reduced-density amorphous InGaZnO4 (ρ = 5.53 g cm⁻³), In atom (bonded to 6 O at 2.04 to 2.48 Å), defect-free, melt-quenched sample 5 by r²SCAN (remark: such values missed their lab check, which had only other elements; a learned potential made the glass) => ¹¹⁵In nuclear quadrupole coupling constant (C_Q) 199 MHz, quadrupolar asymmetry parameter ηQ 0.87
surface reaction SiCl3_ads → SiCl2_ads + Cl_ads on single-crystal Ru(0001) by harmonic transition-state theory on r²SCAN+rVV10//rev-vdW-DF2 (remark: the same calculation in rev-vdW-DF2 missed its lab check on barriers) => log10(kf/s⁻¹) at 200 °C 11.2, log10(kf/s⁻¹) at 300 °C 11.5, log10(kf/s⁻¹) at 400 °C 11.7, log10 kb (s⁻¹ per site, unit coverages) at 300 °C 3.4
α-cristobalite SiO2(101) with a single-silanol density of 4.9 nm⁻², band of the O-H stretch of OH bonded to Si (the lower in wavenumber of 2 such; one mode per cell) at the reacting site before the step O-SiH2I* + H2O → O-SiH2(OH)* + HI (earlier: SiH2I2 binds at O-H and loses I as HI), computational cell 1.6 nm² in area by r²SCAN+rVV10 (remark: not checked against measurements) => IR intensity per cell with the field normal to the surface 130 km/mol
beta-Si3N4, Vac_{N}-C_{Si}, charge -2, spin 1/2, on the N site with 3 Si at a mean 1.74 Å, about C1 symmetry, nucleus: Si with 4 N at 1.72 to 1.73 Å, 2.59 Å from the atom with the most spin by HSE (remark: the isotropic part lacks core polarization) => isotropic hyperfine interaction with the ²⁹Si nucleus -58.8 MHz, ²⁹Si dipolar hyperfine coupling T (A∥ = a_iso + 2T) -3.64 MHz
otherwise clean Si(001)-2×1, calculated in a cell of four dimers, reaction H* + H* → H2(g) (recombinative desorption) at neighbouring atoms of two dimers in one row (Si-H and Si-H), 1.18 nm² cell by transition-state theory on HSE06-D3(BJ)//r²SCAN+rVV10 (remark: r2SCAN+rVV10 missed its lab check on barriers; a bare dimer is flat rather than buckled in some state; a state with two lone dangling bonds may have a lower, spin-polarized form; an unconfirmed saddle) => log10(k/s⁻¹) at 400 °C -2.1, log10(k/s⁻¹) at 600 °C 1.7, log10(k/s⁻¹) at 800 °C 4.1, log10(k/s⁻¹) at 1000 °C 5.7
appearance of H⁺ from gaseous SiHBrI under electron impact (co-products: SiBrI + 2 e⁻) by PBE0-D3(BJ)//ωB97X-D3(BJ) (remark: not checked against measurements) => thermochemical onset at 0 K 15.76 eV
non-crystalline HfO2 with 6.7 surface OH groups per square nanometer, reaction O-H* + MoOF4 → O-MoOF3* + HF, in-plane cell area 1.19 nm², pressure of the gas 10 Pa by transition-state theory on ωB97M-V//r²SCAN+rVV10 (remark: not checked against measurements; one patch of a glass that a learned potential made) => Arrhenius activation energy of the gaseous product's desorption step, 250 °C 0.59 eV, log10 of the desorption rate constant of the gaseous product in s⁻¹ at 250 °C 11.2